| formula | space group | case | method | result |
|---|---|---|---|---|
| AlPt2ScCa | I-4m2, #119 | - | r2SCAN | lattice parameter along the a axis 4.188 Å; unit-cell parameter c 11.64 Å; crystallographic density D_x 8.171 g cm⁻³; mean NN distance 2.747 Å |
| Al3RhMg2 | R-3m, #166 | - | r2SCAN | lattice parameter along the a axis 5.275 Å; unit-cell parameter c 12.44 Å; crystallographic density D_x 3.865 g cm⁻³; mean NN distance 2.706 Å |
| BiSbSe2Te | P21/m, #11 | - | r2SCAN+D3(BJ) | lattice parameter along the a axis 7.247 Å; cell length b 4.168 Å; unit-cell parameter c 10.23 Å; crystallographic density D_x 6.808 g cm⁻³; mean NN distance 2.822 Å; cell angle beta (conventional cell) 103.4 degrees |
| GaScYN3 | P3m1, #156 | +1% uniaxial strain along [1-100] | r2SCAN | lattice parameter along the a axis 3.268 Å; unit-cell parameter c 7.747 Å; crystallographic density D_x 5.738 g cm⁻³; mean NN distance 2.240 Å; minimum distance from N to its nearest neighbors 2.184 Å; d_max from N to its first coordination shell 2.372 Å |